formula, symmetry, functional, remark, result
Li2BiIO6, #225, MACE-MPA-0 (machine-learned potential), -, lowest optical phonon at the zone centre (negative if imaginary) -226.6 cm⁻¹
SrLi2SiTe4, I-42m, MACE-MPA-0 (machine-learned potential), without LO-TO splitting, top optical phonon 320 cm⁻¹